DFT results

At the r2SCAN-L level, WC in P4/nmm shows a density of states within about 0.2 eV of the Fermi level of 0.486 states/eV per atom and a mean Fermi velocity of 6.842 10⁵ m/s.
According to GGA-PBEsol, Rb2KAs in P63/mmc (+0.5% biaxial strain in the (0001) plane) has a density of states within about 0.2 eV of the Fermi level of 0.625 states/eV per atom, an energy relative to the unstrained cell of 0.170 meV/atom and a mean in-plane stress, positive in tension of 0.153 GPa.
According to GGA-PBEsol, Co3Si in P63/mmc (+3% uniaxial strain along [0001]) has a density of states within about 0.2 eV of the Fermi level of 1.165 states/eV per atom, an energy relative to the unstrained cell of 12.07 meV/atom and a uniaxial stress, positive in tension of 12.53 GPa.
At the DFT-LDA level, WSi in P2<sub>1</sub>3 (+1.5% uniaxial strain parallel to [111]) shows a density of states within about 0.2 eV of the Fermi level of 0.556 states/eV per atom.
According to v2-sregTM, YLuBi in P4/nmm has a density of states within about 0.2 eV of the Fermi level of 0.787 states/eV per atom.
At the r2SCAN+rVV10 level, LaNiAl in C2/m shows a density of states within about 0.2 eV of the Fermi level of 0.456 states/eV per atom.
According to GGA-PBEsol, LaCoZn<sub>3</sub> in Pm-3m (at 15 GPa) has a density of states within about 0.2 eV of the Fermi level of 0.753 states/eV per atom.
At the GGA-PBEsol level, In3GeBi in P21/m (on the lattice of In3SnBi) (remark: doubtful) shows a density of states within about 0.2 eV of the Fermi level of 0.323 states/eV per atom.
According to r2SCAN meta-GGA, Y<sub>4</sub>Sb<sub>3</sub>S in Pmm2 (keeping the Y<sub>4</sub>Sb<sub>3</sub>Se lattice) has a density of states within about 0.2 eV of the Fermi level of 0.344 states/eV per atom.
At the GGA-PBEsol level, Sc<sub>4</sub>ZrN<sub>5</sub> in I4/m (-1% biaxial strain parallel to (100)) shows a density of states within about 0.2 eV of the Fermi level of 0.139 states/eV per atom, an energy relative to the unstrained cell of 3.785 meV/atom and a mean in-plane stress, positive in tension of -5.482 GPa.
At the AM05 level, Sc<sub>2</sub>TiC<sub>2</sub> in C2/m shows a density of states within about 0.2 eV of the Fermi level of 0.459 states/eV per atom.
According to AM05, Hg<sub>3</sub>SnSe<sub>2</sub>Te<sub>2</sub> in P4/mmm (keeping the Pb<sub>3</sub>SnSe<sub>2</sub>Te<sub>2</sub> lattice) has a density of states within about 0.2 eV of the Fermi level of 0.461 states/eV per atom.
According to rSCAN, a two-dimensional (2D) nanosheet of NbSeTe (keeping the MoSeTe lattice) has a density of states within about 0.2 eV of the Fermi level of 1.089 states/eV per atom.
At the r2SCAN+rVV10 level, Ti4Si3Ge in P2/m (+4.5% uniaxial strain along [100], other dimensions held) shows a density of states within about 0.2 eV of the Fermi level of 0.578 states/eV per atom.
According to vdW-DF3-opt1, BaPbTa<sub>2</sub>O<sub>6</sub> in P4/mmm has a density of states within about 0.2 eV of the Fermi level of 0.348 states/eV per atom.
At the r2SCAN+D3(BJ) level, FeTaTe3 in P21/m (spins alternating (010) planes) shows a density of states within about 0.2 eV of the Fermi level of 0.247 states/eV per atom and a largest spin moment on one atom of 2.595 μB.
According to HSE06 hybrid DFT, Co2Ag2Ir3 in Cm (+0.8% biaxial strain in the (001) plane) (remark: doubtful: it relaxed to a cell whose proportions differ from the given one's by over 8%) has a density of states within about 0.2 eV of the Fermi level of 0.337 states/eV per atom, a spin polarisation near the Fermi level of -3.67 %, a largest spin moment on one atom of 2.349 μB, an energy relative to the unstrained cell of 1.441 meV/atom and a mean in-plane stress, positive in tension of 1.868 GPa.
According to DFT-LDA, YPt<sub>2</sub>NiGa<sub>4</sub> in R-3m has a density of states within about 0.2 eV of the Fermi level of 0.429 states/eV per atom.
According to LDA+SOC, VMn<sub>2</sub>Ge in P4/mmm (biaxially strained by +2.4% in the (100) plane, cell otherwise fixed) has a density of states within about 0.2 eV of the Fermi level of 0.885 states/eV per atom, a largest spin moment on one atom of 0.615 μB and a largest orbital moment on one atom, in size of 0.011 μB.
At the DFT-LDA level, PtCoGa in C2/m shows a density of states within about 0.2 eV of the Fermi level of 1.082 states/eV per atom, a spin polarisation near the Fermi level of -63.03 % and a largest spin moment on one atom of 1.244 μB.
According to DFT-LDA, Ru<sub>2</sub>Ni<sub>2</sub>Cu<sub>2</sub>AlGa in P4mm has a density of states within about 0.2 eV of the Fermi level of 0.989 states/eV per atom.
According to GGA-PBEsol, Cu<sub>2</sub>ZnPbSe<sub>4</sub> in I-42m has a density of states within about 0.2 eV of the Fermi level of 0.297 states/eV per atom.
According to r2SCAN+D3(BJ), Ba<sub>5</sub>Hg in C2/m has a density of states within about 0.2 eV of the Fermi level of 1.156 states/eV per atom.
According to AM05, Mg<sub>2</sub>Sc<sub>6</sub>O in Fm-3m (-2.4% biaxial strain parallel to (001)) has a density of states within about 0.2 eV of the Fermi level of 1.132 states/eV per atom.